- Cd7HgS7Se in R3m, neutral S self-interstitial (S(i)), 48-atom cell, from the pure elements: PET-MAD-S 1.6 (machine-learned potential) E_f 1.30 eV
- Ta4NbW11 in P-4m2, neutral vacancy on the Ta sublattice (VTa) (next to 8 W), 32-atom cell, from the pure elements: r2SCAN+SOC (remark: doubtful: it includes the strain energy of another functional's geometry) E_f 4.65 eV